DFT (PBEsol) gives the Zn(Si) defect in 4H-SiC (4H host, spin-1/2 defect on the hexagonal silicon lattice site, net charge -1) (remark: its small supercell probably lowers the symmetry; rough, as its electronic state depends on the k-points; sensitive to a small gap between the defect's levels) a k_stretch(Zn–C) for the nearest C of 7.4 eV/Å², a Zn–C stretching force constant for the 2nd nearest C atom of 5.4 eV/Å² and a spring constant for stretching between zinc and the 3rd to 4th closest carbon atoms of 4.1 eV/Å².